Simulation summary

At the rev-vdW-DF2 level, ordered In<sub>0.5</sub>Ga<sub>0.5</sub>AlS<sub>2</sub>Se (#8) shows a CBM effective mass of 0.21 m_0.